Compound, Method, Remark, Log10 of the desorption rate constant in s⁻¹ (200 °C), Log10 of the desorption rate constant in s⁻¹ (300 °C), Log10 of the desorption rate constant in s⁻¹ (400 °C)
CH₃OH* on Al-terminated Ni₂Al₃(101̄1), detailed balance with unit sticking on optB88-vdW//rev-vdW-DF2, the same calculation in rev-vdW-DF2 missed its lab check on binding energies, 6.5, 8.1, 9.2